{"formula": "MgTiTa₂O₈", "sg": "C2", "case": "neutral vacancy on the Ta sublattice (6-fold site), 24-atom cell, chemical potentials of the pure elements", "xc": "HSE", "remark": "doubtful: it includes the strain energy of another functional's geometry", "ΔE_f [eV]": 17.3}
{"formula": "V₂Cr₃", "sg": "I4/mmm", "case": "neutral antisite vanadium on the Cr sublattice (14-fold site), supercell of 25 atoms, under vanadium-rich conditions", "xc": "AM05", "remark": "doubtful: it includes the strain energy of another functional's geometry", "ΔE_f [eV]": -0.1}
{"formula": "Zr₃Fe₂Rh", "sg": "P4/mmm", "case": "neutral vacancy on the Rh sublattice, 24-atom cell, chemical potentials of the pure elements", "xc": "r²SCAN+rVV10", "ΔE_f [eV]": 2.5}
{"formula": "Mg₃ZnAl₃Ge₂", "sg": "P31m", "case": "neutral antisite Zn on the Al sublattice, 27-atom cell, chemical potentials of the pure elements", "xc": "r²SCAN+SOC", "remark": "doubtful: it includes the strain energy of another functional's geometry", "ΔE_f [eV]": -0.1}
{"formula": "ordered Zr₀.₅Ti₀.₅Fe", "sg": "P4/mmm", "case": "neutral vacancy on the Ti sublattice, 32-atom cell, chemical potentials of the pure elements", "xc": "GGA-PBEsol", "ΔE_f [eV]": 4.3}
{"formula": "ordered WSnS₃.₅Se₀.₅", "sg": "Cm", "case": "neutral antisite Se on the Sn sublattice (next to 5 S and 1 Se), 36-atom cell, chemical potentials of the pure elements", "xc": "r²SCAN+SOC", "remark": "doubtful: it includes the strain energy of another functional's geometry", "ΔE_f [eV]": 1.9}
{"formula": "CoPtNi₆", "sg": "P6̄m2", "case": "neutral antisite Co on the Ni sublattice (site 1 of 2), 24-atom cell, chemical potentials of the pure elements", "xc": "HSE", "remark": "doubtful: it includes the strain energy of another functional's geometry", "ΔE_f [eV]": -0.6}
{"formula": "Mg₃Pt₁₂Bi", "sg": "P4/mmm", "case": "neutral vacancy on the Pt sublattice (site 1 of 5), 32-atom cell, chemical potentials of the pure elements", "xc": "HSE", "remark": "doubtful: it includes the strain energy of another functional's geometry", "ΔE_f [eV]": 2.3}
{"formula": "ordered ScGa₂.₅Al₀.₅", "sg": "Pbam", "case": "neutral Al self-interstitial, 32-atom cell, chemical potentials of the pure elements", "xc": "r²SCAN", "ΔE_f [eV]": 2.2}
{"formula": "Hf₃Pd₄Ge₂Si₂", "sg": "C2/m", "case": "neutral O interstitial defect, 33-atom cell, chemical potentials of the pure elements", "xc": "vdW-DF-C09", "remark": "doubtful: it includes the strain energy of another functional's geometry", "ΔE_f [eV]": -2.7}
{"formula": "Rh₃CoNi₃Al₇", "sg": "P1", "case": "neutral antisite Ni on the Al sublattice (site 4 of 7), 28-atom cell, chemical potentials of the pure elements", "xc": "r²SCAN", "ΔE_f [eV]": 1.6}
{"formula": "Ti₂Ir₂In", "sg": "P4/mbm", "case": "neutral vacancy on the Ir sublattice, 40-atom cell, chemical potentials of the pure elements", "xc": "GGA-PBEsol", "ΔE_f [eV]": 2.3}
{"formula": "BaMg₆Zn₄", "sg": "P6̄m2", "case": "neutral vacancy on the Zn sublattice (9-fold site), 33-atom cell, chemical potentials of the pure elements", "xc": "OFR2", "remark": "doubtful: it includes the strain energy of another functional's geometry", "ΔE_f [eV]": 1.0}
{"formula": "Ti3PtSi4", "sg": "Pm", "case": "neutral Ti vacancy (site 2 of 3), 32-atom cell, from the pure elements", "xc": "PET-MAD-S 1.6 (machine-learned potential)", "ΔE_f [eV]": 2.3}
{"formula": "ordered Ga₀.₈₇₅Al₀.₁₂₅P", "sg": "Pm", "case": "neutral H interstitial defect, 32-atom cell, chemical potentials of the pure elements", "xc": "MACE-MPA-0+D3(BJ) (machine-learned potential)", "ΔE_f [eV]": 1.1}
{"formula": "AgAu₂InSb₂", "sg": "P4̄m2", "case": "neutral vacancy on the Au sublattice, 24-atom cell, chemical potentials of the pure elements", "xc": "GAM", "remark": "doubtful: it includes the strain energy of another functional's geometry", "ΔE_f [eV]": -0.3}
{"formula": "ordered W₀.₅Mo₀.₅S₁.₅Se₀.₅", "sg": "Imm2", "case": "neutral vacancy on the S sublattice (site 3 of 3), 24-atom cell, chemical potentials of the pure elements", "xc": "r²SCAN-L", "remark": "doubtful: it includes the strain energy of another functional's geometry", "ΔE_f [eV]": 3.1}
{"formula": "CsSc₃Cu₂Te₆", "sg": "C2/m", "case": "neutral antisite Sc on the Te sublattice (next to 3 Cu and 2 Sc), 36-atom cell, chemical potentials of the pure elements", "xc": "r²SCAN+rVV10", "remark": "doubtful: it includes the strain energy of another functional's geometry", "ΔE_f [eV]": 3.5}
{"formula": "Nb₂CN", "sg": "P3m1", "case": "neutral vacancy on the Nb sublattice (site 2 of 4), 32-atom cell, chemical potentials of the pure elements", "xc": "r²SCAN+SOC", "ΔE_f [eV]": 2.8}
{"formula": "Zr₂BTe", "sg": "P6₃/mmc", "case": "neutral vacancy on the Zr sublattice, 32-atom cell, chemical potentials of the pure elements", "xc": "GGA-PBEsol", "ΔE_f [eV]": 5.5}
{"formula": "LaY2InO", "sg": "P4/mmm", "case": "neutral O interstitial, 30-atom cell, from the pure elements", "xc": "r²SCAN+rVV10", "ΔE_f [eV]": -4.7}
{"formula": "TaWMo₂N₄", "sg": "C2", "case": "neutral antisite Ta on the Mo sublattice (site 2 of 2), 24-atom cell, chemical potentials of the pure elements", "xc": "r²SCAN", "ΔE_f [eV]": -1.9}
{"formula": "AlBrI2", "sg": "Cm", "case": "neutral Al interstitial, 36-atom cell, from the pure elements", "xc": "HSE06+D3(BJ)", "remark": "doubtful: it includes the strain energy of another functional's geometry", "ΔE_f [eV]": 2.6}
{"formula": "ordered In₀.₆₂₅Ga₀.₃₇₅Se₀.₈₇₅S₀.₁₂₅", "sg": "P1", "case": "neutral Se self-interstitial, 32-atom cell, chemical potentials of the pure elements", "xc": "vdW-DF3-opt1", "remark": "doubtful: it includes the strain energy of another functional's geometry", "ΔE_f [eV]": 1.8}
{"formula": "Ge₄Si₅C₃", "sg": "P3m1", "case": "neutral antisite Ge on the C sublattice (site 2 of 3), 36-atom cell, chemical potentials of the pure elements", "xc": "DFT-LDA", "remark": "doubtful: it includes the strain energy of another functional's geometry", "ΔE_f [eV]": -1.4}
{"formula": "IrCuB", "sg": "Fdd2", "case": "neutral Cu vacancy, 24-atom cell, from the pure elements", "xc": "HSE", "remark": "doubtful: it includes the strain energy of another functional's geometry", "ΔE_f [eV]": 0.9}
{"formula": "CaNb₂Ir₂", "sg": "I4/mmm", "case": "neutral vacancy on the Ir sublattice, 25-atom cell, chemical potentials of the pure elements", "xc": "r²SCAN", "ΔE_f [eV]": 4.6}
{"formula": "La2RuPt3As4", "sg": "P-4m2", "case": "neutral As vacancy (site 2 of 3), 30-atom cell, from the pure elements", "xc": "r²SCAN", "ΔE_f [eV]": 0.7}
{"formula": "Mg14InGa", "sg": "P4/mmm", "case": "neutral Mg vacancy (site 3 of 5), 64-atom cell, from the pure elements", "xc": "SG4", "remark": "doubtful: it includes the strain energy of another functional's geometry", "ΔE_f [eV]": 0.7}
{"formula": "Mg₂RhGa", "sg": "P6₃/mmc", "case": "neutral antisite Rh on the Mg sublattice, 32-atom cell, chemical potentials of the pure elements", "xc": "MACE-MPA-0 (machine-learned potential)", "ΔE_f [eV]": -0.3}
{"formula": "In2GaAl3P6", "sg": "C2", "case": "neutral P vacancy (next to 2 Al and 2 In), 36-atom cell, from the pure elements", "xc": "DFT-LDA", "remark": "doubtful: it includes the strain energy of another functional's geometry", "ΔE_f [eV]": 3.1}
{"formula": "Au₂Ag₇InSn₂", "sg": "Amm2", "case": "neutral vacancy on the Ag sublattice (next to 8 Ag and 4 Au), 36-atom cell, chemical potentials of the pure elements", "xc": "PET-OMat-S (machine-learned potential)", "ΔE_f [eV]": 0.8}